Calculated properties

| Crystal | Space group | Case | Theory | Remark | Result |
|---|---|---|---|---|---|
| gaseous PtBr2(CO)2 | - | name: dibromodicarbonylplatinum | binary-encounter-Bethe (BEB) theory on G0W0 levels//ωB97X-D3(BJ) | not checked against measurements | peak electron-impact total ionization cross section (TICS) 20.4 Å²; electron energy at the ionization cross section maximum 72 eV |
| α-quartz SiO2 | P3221 | N on O's site next to interstitial Na, charge +1, spin 1/2, about C1 symmetry, nucleus: Na with 5 O at 2.16 to 2.53 Å and 1 N at 2.43 Å, part of the defect, 2.43 Å from the atom with the most spin | r²SCAN on HSE06 geometries | the isotropic part lacks core polarization | ²³Na isotropic hyperfine coupling constant -4.79 MHz; anisotropic ²³Na hyperfine constant b (A∥ = a + 2b) 0.60 MHz |
| m-phase HfO2 (P21/c) containing lanthanum at 6.25% and vanadium at 6.25% of all cations | - | stress-free, one quasi-random Hf28La2V2O64 cell | r²SCAN+rVV10 | - | effective coordination number (ECN) of La 6.5; average first-shell bond length of La 2.354 Å; effective coordination number (ECN) of Hf 6.5; average first-shell bond length of Hf 2.119 Å; effective coordination number (ECN) of V 4.3; average first-shell bond length of V 1.816 Å |
| cyclo[C(CH2O)CHCHCHCH]_ads → cyclo[C(CHO)CHCHCHCH]_ads + H_ads at the rhodium (100) surface | - | - | harmonic transition-state theory on RPBE//rev-vdW-DF2 | - | log10 of the forward rate constant in s⁻¹ at 200 °C 7.2; log10 of the forward rate constant in s⁻¹ at 300 °C 8.4; log10 of the forward rate constant in s⁻¹ at 400 °C 9.2; log₁₀(k_−1/s⁻¹), reverse step, per site with θ = 1 for each reacting adsorbate, T = 300 °C 4.5 |